Calculated properties

r²SCAN run on amorphous InGaZnO4 with a low mass density of 5.24 g cm⁻³, In atom (bonded to 4 O at 2.01 to 2.17 Å), undefected host, quenched structure no. 2 (remark: such values missed their lab check, which had only other elements; a learned potential made the glass) finished: ¹¹⁵In C_Q = 272 MHz, quadrupolar asymmetry parameter η_Q = 0.82